Calculated properties

1. W grown pseudomorphically on Ag(100): rev-vdW-DF2 (remark: the same calculation in r2SCAN+rVV10 missed its lab check on wetting) energy change per atom on transferring metal from its unstrained bulk to monolayer 1 (negative when it wets) 2.66 eV, incremental formation energy per atom of layer 2 vs. unstrained bulk metal 0.02 eV, areal energy cost of depositing the first monolayer from the bulk metal (negative if favorable) 5.06 J m-2, adsorption energy per atom of the first monolayer, free-atom reference (positive = exothermic) 6.07 eV, subsurface burial energy of the first monolayer, per atom (negative if burial is favored) -0.87 eV
2. bare Ru(0001) surface, reaction Ru(tmm)(CO)3 → C7H5O3Ru* + H* (by C-H scission; Ru(tmm)(CO)3 = tricarbonyl(trimethylenemethane)ruthenium) at a full inhibitor layer of methanesulfonic acid (bound by MeSO3H → CH3SO3* + ½ H2; 5.7 per nm²), less one molecule per cell,, 10 Pa gas pressure, 1.57 nm² cell: transition-state theory on r2SCAN+rVV10 (remark: not checked against measurements; assumes that the H is carried off; the inhibitors move aside, over an unknown barrier; with estimated vibrations) log10 of the net rate per site in s⁻¹ at 150 °C, for this reaction in the absence of competing ones -22.2, log10 of the net rate per site in s⁻¹ at 250 °C, for this reaction in the absence of competing ones -18.2, log10 of the net rate per site in s⁻¹ at 350 °C, for this reaction in the absence of competing ones -15.4
3. Al replacing Zn, plus added H, near the interface of an amorphous Al2O3 layer on amorphous InGaZn4O7, 6.7 Å from interface 1 on the amorphous InGaZn4O7 side: DFT (r2SCAN) (remark: one site in one model; not checked against measurements) energy released on binding a free H atom, with the Fermi level at the valence-band maximum of amorphous InGaZn4O7 4.21 eV, dissociation energy for release of a free H atom, EF at midgap of a-InGaZn4O7 3.55 eV, energy gain on capture of a free H atom (positive if bound), Fermi level at the a-InGaZn4O7 conduction band minimum 2.89 eV
4. alpha-silicon nitride [P31c], point defect Ge_Si, 6c Wyckoff site, 4 N neighbors, mean distance 1.74 Å: hybrid DFT (HSE06) Ge–N nearest-neighbour bond length for charge 0 1.81 Å, Ge off-site displacement, q = 0 0.03 Å, Ge–N nearest-neighbour bond length for charge -2 1.99 Å, Ge off-site displacement, q = -2 1.62 Å
5. a-In–Ga–Zn–O with cation ratio In:Ga:Zn = 1:2:1, O atom (bonded to 1 In, 1 Ga and 1 Zn; 3.06 Å from the defect) at an O vacancy holding two H (charge 0; as two H on metals; the missing O was bonded to 1 In, 2 Ga and 1 Zn; nearest metals Ga at 1.8 Å, Ga at 2.1 Å, In at 2.1 Å, Zn at 2.6 Å and Zn at 3.6 Å): DFT (r2SCAN) (remark: such values missed their lab check; a learned potential made the glass) NQCC C_Q for ¹⁷O 5.06 MHz, EFG asymmetry parameter η 0.71
6. the gas-phase dissociative electron attachment e⁻ + VOCl → VO⁻ + Cl: r2SCAN-D4//ωB97X-D3(BJ) (remark: not checked against measurements) 0 K thermochemical threshold energy 3.42 eV
7. Ti on Si sites of the (113) twin boundary in the C54 polymorph of TiSi2, 2.79 solute atoms per square nanometre, a-axis shortest, c-axis longest: LAK + Landauer transport (remark: the same calculation in r2SCAN missed its lab check on pure metals' clean boundaries; may not be converged) excess specific resistance relative to the clean boundary 0.17 fΩ m², specific resistance 1.83 fΩ m², average reflection probability R 52.5 %, specific Landauer conductance (per unit area) 0.2867 ×10¹⁵ S/m²
8. HfCl4/Cu(110), clean surface, molecular adsorbate, areal density 0.93 nm⁻²: r2SCAN+rVV10 surface distortion energy 0.11 eV, adsorbate distortion energy 2.95 eV, ΔE_int of the deformed adsorbate and slab -5.63 eV, Ec^nl contribution to E_ads -0.73 eV, ΔZPE_ads 0.02 eV, highest normal-mode wavenumber of the adsorbate in the harmonic approximation 296 cm⁻¹